Simulation summary

According to optB88-vdW//rev-vdW-DF2, an adlayer of atomic P on Co/Si-terminated CoSi2(110) (1.21 nm² cell) (remark: not checked against measurements) has a mean formation energy per adsorbate (0.8 per nm², against PH3(g) and H2(g)) of -1.03 eV, a mean formation energy per adsorbate (2.5 per nm², against PH3(g) and H2(g)) of -0.93 eV, a mean formation energy per adsorbate (4.9 per nm², against PH3(g) and H2(g)) of -0.87 eV, a mean formation energy per adsorbate (9.9 per nm², against PH3(g) and H2(g)) of -0.79 eV, a mean formation energy per adsorbate (12.4 per nm², against PH3(g) and H2(g)) of -0.67 eV and a mean formation energy per adsorbate (14.8 per nm², against PH3(g) and H2(g)) of -0.51 eV. At the r2SCAN+rVV10 level, the band of the O-C stretch of CH3 bonded to O (3 modes per cell) at the reacting site after the step N-H* + Hf(OMe)4 → N-Hf(OMe)3* + MeOH on β-Si3N4(0001) with 6.0 NH2 and 6.0 NH per nm² (1.5 nm² cell) (remark: the product may have lower forms) shows a mean length of the stretching bonds of 1.395 Å, a Cartesian force constant between the bond's two atoms (along the bond) of 22.8 eV/Å² and a share of the named motion in the band of 67 %. At the LAK with a full core hole on r2SCAN geometries level, an O atom (neighbours Ga at 1.90 Å (which has 4 O), Zn at 1.99 Å (4 O), Zn at 2.02 Å (4 O), Zn at 2.10 Å (5 O)) in a-In–Ga–Zn–O with cation ratio In:Ga:Zn = 1:3:6 (pristine, quenched model 4, 1 eV broadening, energies calibrated against the measured ZnO peak) (remark: such values missed their lab check; a learned potential made the glass) shows an onset of the O K-edge absorption (where the cross-section reaches 0.25 Mb) of 532.27 eV, a centroid of the O K-edge absorption (over 528 to 548 eV) of 538.66 eV, a peak energy of the O K-edge absorption (1st of 3 peaks) of 534.9 eV, a peak energy of the O K-edge absorption (2nd of 3 peaks) of 538.0 eV and a peak energy of the O K-edge absorption (3rd of 3 peaks) of 542.2 eV. According to PBEsol + Landauer transport, a contact between two (111) faces of Al3Sc in the L12 structure with 11.5 chlorine atoms per square nanometer in between (stacking from bottom to top, close-packed rows parallel, leads aligned) (remark: the same calculation in r2SCAN missed its lab check on sharp joins of pure metals; an idealized interface; a lower structure may exist) has a specific resistance of 66.7 fΩ m², a mean electron reflection probability of 97.3 % and a Landauer conductance per area of 0.01460 ×10¹⁵ S/m². According to ωB97M-V//PBE0-D3(BJ), the gas-phase reaction Ni(CO)3(N2) → Ni(CO)2(N2) + CO (remark: this method missed its lab check; unsure, as CCSD(T) disagrees) has a bond dissociation enthalpy at 298 K of 93.2 kJ/mol, a Gibbs energy of reaction at 298 K and 1 bar of 47 kJ/mol, a Gibbs energy of reaction at 500 K and 1 bar of 15 kJ/mol and a Gibbs energy of reaction at 700 K and 1 bar of -16 kJ/mol. At the r2SCAN+rVV10 level, polar orthorhombic (Pca21) ZrO2 with Mg on 3.12% of the cation sites and compensating vacancies on 1.56% of the O sites ((111) film at 0% biaxial strain, one quasi-random Zr31MgO63 cell) shows a volume per cation site of 33.93 Å³, a mean polar displacement of the anions from their fluorite sites of 0.273 Å and a mean in-plane stress (positive if tensile) of 0.3 GPa. According to r2SCAN+rVV10, rutile TiO2 with 2 La for Ti and 1 O vacancy in 8 formula units (lowest arrangement found, (110) film at -2% biaxial strain, space group P1, the ideal rutile cell's axes a ≤ b) (remark: not checked against measurements; the rutile cell is probably only metastable; the rutile cell is partly reconstructed; for one orientation of the dopants) has a lattice constant a of 5.070 Å, a lattice constant b of 5.125 Å, a lattice constant c of 3.054 Å, a volume per formula unit of 38.16 Å³ and a largest deviation of a cell angle from 90° of 14.9 degrees. At the RPBE ΔSCF on r2SCAN+rVV10 geometries level, a Cl atom (bonded to Si, and to Si of the surface) of intact adsorbed SiCl4 on bare NiSi(010), in the setting Pnma, whose b is the shortest axis (coverage 0.89 per nm²) (remark: its lab check passed, but had no case like this; the thin slab distorts; the surface is metastable, as it has a lower form; at best metastable, as a reacted form is lower) shows a core-level Cl 2p3/2 binding energy (from the Fermi level, calibrated to one measured line) of 199.64 eV. According to HSE06 on r2SCAN+rVV10 geometries, NdAlO3 (#167) (remark: functionals give different space groups; 4f levels left out) has a calculated band gap of 5.61 eV. At the r2SCAN-D4/SMD//B3LYP-D4 level, the aqueous cleavage of the Ge-H bond of GeH(GeH3)2-H (a cluster model of germanium) by water (helped by H3PO4) (direct mechanism with no adduct intermediate, 3 additional explicit waters, etchant concentration 1 mol/L) (remark: this method missed its lab check; a structure keeps a stray imaginary mode) shows a Gibbs energy of the reactant complex relative to the separated reactants (25 °C) of 23.9 kJ/mol. At the DFT (r2SCAN) level, the polar Pca2₁ phase of HfO2 with 3.12 cat.% Gd and F on 1.56% of anion sites (fully relaxed, single Hf31GdO63F SQS) (remark: not checked against measurements) shows a Hill bulk modulus of 218 GPa and a Hill shear modulus of 115 GPa. At the r2SCAN-D4//ωB97X-D3(BJ) level, the gas-phase dissociative electron attachment e⁻ + NHiPr → NiPr⁻ + H (parent molecule: isopropylaminyl radical) (remark: not checked against measurements) shows a thermochemical threshold energy at 0 K of 3.23 eV. At the r2SCAN+rVV10 level, the reaction HfI4 → HfI3* + I* at a full inhibitor layer of bis(dimethylamino)dimethylsilane (bound by SiMe2(NMe2)2 → SiC4H12N* + C2H6N*; 1.3 per nm²), less one molecule per cell, on bare tungsten(110) (simulation cell cross-section 1.48 nm²) shows a Bader charge of the reacting W atom at the transition state of -0.20 e, a Bader charge of the reacting Hf atom at the transition state of 1.50 e and a Bader charge of the reacting I atom at the transition state of -0.44 e. According to r2SCAN-D4//ωB97X-D3(BJ), the reaction AlF3(CO)(g) + e⁻ → AlF3⁺(g) + CO(g) + 2e⁻ (remark: not checked against measurements) has a thermochemical threshold energy at 0 K of 14.42 eV. According to DFT (r2SCAN), a Zn atom (bonded to 5 O; 3.38 Å from the defect) at interstitial H (charge -1; as H on metal; nearest metals Ga at 1.6 Å, Zn at 2.0 Å, Ga at 2.6 Å, Ga at 2.9 Å and Ga at 3.0 Å) in a-In–Ga–Zn–O with cation ratio In:Ga:Zn = 1:3:2 (remark: such values missed their lab check; a learned potential made the glass; usually not the lowest form at this charge) has a quadrupole coupling C_Q of ⁶⁷Zn of 28.0 MHz and a field-gradient asymmetry η of 0.34. According to DFT (r2SCAN), W substituting for Si at the coincidence interface of tetragonal WSi2(110) with Si-terminated 3C-SiC(111) (substituting on the most open Si site, one antisite atom per 0.71 nm², matched at 4:9 surface cells, rotated by 0.2°, SiC strained by -1.7% and -2.5%) (remark: not checked against measurements; an idealized interface, with no sites tried inside the SiC) has a segregation energy from a substitutional site in bulk WSi2 (negative if bound) of -3.27 eV.